Calculated properties

When the reaction CHC* → C2* + H* on Al/Co-terminated CoAl(110) is calculated with harmonic transition-state theory on r2SCAN+rVV10//rev-vdW-DF2 (remark: the same calculation in rev-vdW-DF2 missed its lab check on barriers; the program warned about an electronic state; the slab's lower magnetic state isn't used), the log₁₀(k_−1/s⁻¹), reverse step, per site with θ = 1 for each reacting adsorbate, T = 300 °C is 4.2.
We ran harmonic transition-state theory on RPBE//rev-vdW-DF2 on the formation of Al(N(CH3)2)2F* and RhF5* from Al(N(CH3)2)2* and RhF6* on the Al/Rh termination of RhAl(110) (remark: the path may rise further; only an estimate, as no saddle converged; further bonds break past the saddle) and found that its log₁₀(k_−1/s⁻¹), reverse step, per site with θ = 1 for each reacting adsorbate, T = 300 °C is -22.4.
We ran harmonic transition-state theory on optB88-vdW//rev-vdW-DF2 on the reaction SiO* → O* + Si* on Ru/Si-terminated CsCl-type RuSi(110) (remark: the same calculation in rev-vdW-DF2 missed its lab check on barriers) and found that its log₁₀(k_−1/s⁻¹), reverse step, per site with θ = 1 for each reacting adsorbate, T = 300 °C is 9.0 and its log10 of the fraction of gas-phase collisions with the surface that lead to reaction at 300 °C is 0.0.
We ran harmonic transition-state theory on optB88-vdW//rev-vdW-DF2 on SiH3OC(CF3)(CHC(CF3)(O))* → SiH2OC(CF3)(CHC(CF3)(O))* + H* on Ir(111) (remark: the same calculation in rev-vdW-DF2 missed its lab check on barriers; a pose with a barely broken bond is lower; the path may rise further; it probably has a faster way to split; only an estimate, as no saddle converged) and found that its log₁₀(k_−1/s⁻¹), reverse step, per site with θ = 1 for each reacting adsorbate, T = 300 °C is -12.2.
We ran harmonic transition-state theory on r2SCAN+rVV10//rev-vdW-DF2 on the reaction Al(CH3)2BrCl* + TiBr3* → Ti(CH3)Br3* + Al(CH3)BrCl* on Al-terminated Al3Ti(110) (remark: the same calculation in rev-vdW-DF2 missed its lab check on barriers; the saddle is only one stage's, and another may be higher; DFT didn't follow the whole path) and found that its log₁₀(k_−1/s⁻¹), reverse step, per site with θ = 1 for each reacting adsorbate, T = 300 °C is -1.0.
When the decomposition of adsorbed Mo(NH3)(CO)2 to adsorbed Mo(CO)2 and NH3 over the Mo/N-terminated (001) surface of β-Mo2N is calculated with harmonic transition-state theory on rev-vdW-DF2 (remark: this method missed its lab check on barriers; the surface itself rearranges; the program warned about an electronic state), the log₁₀(k_−1/s⁻¹), reverse step, per site with θ = 1 for each reacting adsorbate, T = 300 °C is 3.1.
We ran harmonic transition-state theory on r2SCAN+rVV10//rev-vdW-DF2 on Si3H8* → SiH3SiH2SiH2* + H* on the Si/Ti-terminated C54-TiSi2(131) surface (lattice parameters a < b < c) (remark: the same calculation in rev-vdW-DF2 missed its lab check on barriers; a bond is so stretched that an adsorbate may be little more than its pieces; it probably has a faster way to split) and found that its log₁₀(k_−1/s⁻¹), reverse step, per site with θ = 1 for each reacting adsorbate, T = 300 °C is 6.8.
We ran harmonic transition-state theory on RPBE//rev-vdW-DF2 on SiFI* → SiF* + I* on the Si-terminated tetragonal WSi2(112) surface (remark: the surface itself rearranges; the saddle is mainly another motion than the bond's breaking) and found that its log₁₀(k_−1/s⁻¹), reverse step, per site with θ = 1 for each reacting adsorbate, T = 300 °C is 8.9.
We ran harmonic transition-state theory on optB88-vdW//rev-vdW-DF2 on SiClI3* dissociation to SiClI2* + I* over Si-terminated TiSi(210) (lattice constants b < c < a) (remark: the same calculation in rev-vdW-DF2 missed its lab check on barriers; it probably has a faster way to split) and found that its log₁₀(k_−1/s⁻¹), reverse step, per site with θ = 1 for each reacting adsorbate, T = 300 °C is 4.3 and its log10 of the fraction of gas-phase collisions with the surface that lead to reaction at 300 °C is 0.0.
When the reaction Ta(CH3)3Cl2* + AlI2* → Ta(CH3)3Cl* + AlClI2* on Al-terminated Al3Ta(110) is calculated with harmonic transition-state theory on r2SCAN+rVV10//rev-vdW-DF2 (remark: the same calculation in rev-vdW-DF2 missed its lab check on barriers; only an estimate, as no saddle converged), the log₁₀(k_−1/s⁻¹), reverse step, per site with θ = 1 for each reacting adsorbate, T = 300 °C is -6.4.
We ran harmonic transition-state theory on RPBE//rev-vdW-DF2 on the reaction Ru(tmm)(CO)3* + O* → Ru(CH2C(CH)CH2)(CO)3* + OH* on Ru(0001) (tmm: trimethylenemethane) (remark: a ligand is bound by another atom than usual) and found that its log₁₀(k_−1/s⁻¹), reverse step, per site with θ = 1 for each reacting adsorbate, T = 300 °C is -0.3.
We ran harmonic transition-state theory on optB88-vdW//rev-vdW-DF2 on MoF5_ads → MoF4_ads + F_ads on silicon-terminated Mo3Si(110) (remark: the same calculation in rev-vdW-DF2 missed its lab check on barriers; a bond is so stretched that an adsorbate may be little more than its pieces; further bonds break past the saddle) and found that its log₁₀(k_−1/s⁻¹), reverse step, per site with θ = 1 for each reacting adsorbate, T = 300 °C is 3.8.
We ran harmonic transition-state theory on optB88-vdW//rev-vdW-DF2 on Ta(CH3)3Cl_ads → Ta(CH3)3_ads + Cl_ads on silicon-terminated TaSi2(10-12) (remark: the same calculation in rev-vdW-DF2 missed its lab check on barriers; the surface itself rearranges) and found that its log₁₀(k_−1/s⁻¹), reverse step, per site with θ = 1 for each reacting adsorbate, T = 300 °C is 3.6.
We ran harmonic transition-state theory on r2SCAN+rVV10//rev-vdW-DF2 on the reaction Al(CH3)2* + MoF6* → Al(CH3)2F* + MoF5* on Mo(111) (remark: the same calculation in rev-vdW-DF2 missed its lab check on barriers) and found that its log₁₀(k_−1/s⁻¹), reverse step, per site with θ = 1 for each reacting adsorbate, T = 300 °C is -11.4.
We ran harmonic transition-state theory on optB88-vdW//rev-vdW-DF2 on the reaction Cu(hfac)(cod)* → Cu(cod)* + hfac* on Cu(111) (cod: 1,5-cyclooctadiene, hfac: hexafluoroacetylacetonate) (remark: the same calculation in rev-vdW-DF2 missed its lab check on barriers; a lower minimum than the products' lies just after the saddle; no saddle was found on the path) and found that its log₁₀(k_−1/s⁻¹), reverse step, per site with θ = 1 for each reacting adsorbate, T = 300 °C is 11.5.
When the decomposition of chemisorbed or physisorbed Si2H6 to surface-bound SiH3SiH2 and H on Ni/Si-terminated NiSi(111) is calculated with harmonic transition-state theory on optB88-vdW//rev-vdW-DF2 (remark: the same calculation in rev-vdW-DF2 missed its lab check on barriers; no saddle was found on the path), the log₁₀(k_−1/s⁻¹), reverse step, per site with θ = 1 for each reacting adsorbate, T = 300 °C is -0.3 and the log10 of the fraction of gas-phase collisions with the surface that lead to reaction at 300 °C is -1.2.
When the reaction Al(acac)* → Al* + acac* on Al-terminated θ-CuAl2(001) precovered with 10.9 O per nm² (1.46 nm² cell, acac: acetylacetonate) is calculated with harmonic transition-state theory on r2SCAN+rVV10//rev-vdW-DF2 (remark: the same calculation in rev-vdW-DF2 missed its lab check on clean surfaces' barriers; the surface itself rearranges; the layer has a lower arrangement that the search missed; the saddle has no imaginary mode on a rigid slab; counts from the reactant's rearranged layer; the top may be too high, as its layer is in a higher form than the reactant's; may include a further rebuilding of the surface; the barrier may be too low, as DFT didn't follow the whole path), the log₁₀(k_−1/s⁻¹), reverse step, per site with θ = 1 for each reacting adsorbate, T = 300 °C is -8.1.
When the surface reaction AlH(CH3)2Cl(ads) + ScCl2(ads) → Al(CH3)2Cl(ads) + ScHCl2(ads) on Al/Sc-terminated Al3Sc(111) is calculated with harmonic transition-state theory on r2SCAN+rVV10//rev-vdW-DF2 (remark: the same calculation in rev-vdW-DF2 missed its lab check on barriers; the barrier may be too low, as DFT didn't follow the whole path), the log₁₀(k_−1/s⁻¹), reverse step, per site with θ = 1 for each reacting adsorbate, T = 300 °C is 12.0.
When the reaction HCO* → CH* + O* on Si-terminated PtSi(011) (axes b < a < c) is calculated with harmonic transition-state theory on rev-vdW-DF2 (remark: this method missed its lab check on barriers; the surface itself rearranges), the log₁₀(k_−1/s⁻¹), reverse step, per site with θ = 1 for each reacting adsorbate, T = 300 °C is 3.9.
We ran harmonic transition-state theory on RPBE//rev-vdW-DF2 on AlH3(N(CH3)3)(ads) → AlH2(N(CH3)3)(ads) + H(ads) on IrAl(110) (Al/Ir-terminated) (remark: a bond is so stretched that an adsorbate may be little more than its pieces; it probably has a faster way to split) and found that its log₁₀(k_−1/s⁻¹), reverse step, per site with θ = 1 for each reacting adsorbate, T = 300 °C is 10.2.
We ran harmonic transition-state theory on optB88-vdW//rev-vdW-DF2 on the decomposition of surface-bound SiH3SiH2SiH2 to surface-bound SiH3SiH2 and SiH2 on silicon-terminated CoSi2(111) (remark: the same calculation in rev-vdW-DF2 missed its lab check on barriers; a bond is so stretched that an adsorbate may be little more than its pieces) and found that its log₁₀(k_−1/s⁻¹), reverse step, per site with θ = 1 for each reacting adsorbate, T = 300 °C is 3.9.
We ran harmonic transition-state theory on rev-vdW-DF2 on the reaction SiClN(CH3)2* → N(CH3)2* + SiCl* on Si-terminated MnP-type RhSi(011) (axes b < a < c) (remark: this method missed its lab check on barriers; a lower minimum than the products' lies just after the saddle) and found that its log₁₀(k_−1/s⁻¹), reverse step, per site with θ = 1 for each reacting adsorbate, T = 300 °C is 11.8.
We ran harmonic transition-state theory on RPBE//rev-vdW-DF2 on the reaction C2H6* → 2 CH3* on Si-terminated IrSi(011) (axes b < a < c) and found that its log₁₀(k_−1/s⁻¹), reverse step, per site with θ = 1 for each reacting adsorbate, T = 300 °C is -11.8 and its log10 of the fraction of gas-phase collisions with the surface that lead to reaction at 300 °C is -20.4.
We ran harmonic transition-state theory on optB88-vdW//rev-vdW-DF2 on the adsorbate reaction HI* + O* ⟶ OH* + I* on the (111) surface of rhodium (remark: the same calculation in rev-vdW-DF2 missed its lab check on barriers) and found that its log₁₀(k_−1/s⁻¹), reverse step, per site with θ = 1 for each reacting adsorbate, T = 300 °C is -0.6.